DFT results

With HSE12s, we obtain for TiNb3C3 (R3m) a cell volume per atom of 12.0 Å3/atom.